Task: estimate the LDA result for neutral Bᵢ in Au₃Bi₅Sb in #157 (27-atom supercell, referenced to the pure elements) (remark: doubtful: it includes the strain energy of another functional's geometry).
Answer: defect formation enthalpy ΔHf 1.80 eV